- Al₄CaIrSi₂ in P4/mmm, No. 123, neutral antisite Si on the Al sublattice, 32-atom cell, chemical potentials of the pure elements: PET-OMat-S (machine-learned potential) formation energy 0.51 eV
- CN₄VW₄ in P3m1, No. 156, neutral antisite N on the C sublattice, 40-atom cell, chemical potentials of the pure elements: SG4 (remark: doubtful: it includes the strain energy of another functional's geometry) formation energy 0.12 eV
- Cu₂GeTi in P4/mmm, No. 123, neutral Cu vacancy, 32-atom cell, chemical potentials of the pure elements: HSE06 (remark: doubtful: it includes the strain energy of another functional's geometry) formation energy 0.99 eV
- Ga₄PtSr₂Zn₃ in P-4m2, No. 115, neutral Ga vacancy (site 1 of 3), 30-atom cell, chemical potentials of the pure elements: PBEsol formation energy 1.10 eV